{"formula": "perovskite NdRhO3", "sg": "Pnma, orthorhombic", "xc": "r2SCAN", "remark": "4f levels left out", "bandgap pressure coefficient α_P [meV/GPa]": 6.4, "computed band gap volume deformation potential [eV]": -1.29, "computed rate of change of the minimum vertical gap with the natural logarithm of volume [eV]": -1.32, "incompressibility K [GPa]": 199}
{"formula": "Ba2AgAu3Al4 intermetallic", "sg": "P-4m2, tetragonal", "xc": "r2SCAN", "compression modulus [GPa]": 70}